First-principles data

Compound; System; Theory; Remark; Result
silanol-terminated SiO₂ (α-cristobalite, (101) face) with 4.9 single ≡Si–OH sites per nm²; "surface O atom (bonded to Si, and to Zr of the adsorbate; 0.4 Å below the adsorbate-free surface's top heavy atom) beside the adsorbed product of the step O-H* + Zr(NMe2)4 → O-Zr(NMe2)3* + HNMe2, coverage 0.61 × 10¹⁴ cm⁻²"; HSE06 ΔSCF on r2SCAN+rVV10 geometries; "its lab check passed, but had no case like this; the product may have lower forms"; "O 1s core-electron binding energy (CEBE) from the adsorbate-free substrate's vacuum level on a scale anchored to one measured line 536.22 eV; O 1s binding energy shift relative to the substrate peak -1.73 eV"
gas-phase reaction NHCHCHNH → NHCHCN + H2; -; rev-vdW-DF2//PBE0-D3(BJ); not checked against measurements; enthalpy change for the reaction at 298 K 69.2 kJ/mol